Calculated properties

tetragonal yttrium indium fluoride YInF6 (P4/mmm), under biaxial strain of +0.75% in the (110) plane; PBEsol; strain energy E_s: 0.842 meV/atom; mean in-plane stress (negative in compression): 0.949 GPa